DFT results

formula; symmetry; case; theory; distance between beryllium and its closest atom in the bulk, charge +2 [Å]; Löwdin charge of Be in the bulk, charge state +2 [e]
hexagonal gallium nitride; P63mc; interstitial beryllium at an undissociated basal-plane screw dislocation, Burgers vector 1/3⟨11-20⟩, line along ⟨11-20⟩, core structure: shuffle set, in the middle of a six-membered ring, one defect per 12.7 Å of line; r2SCAN; 1.68; 1.62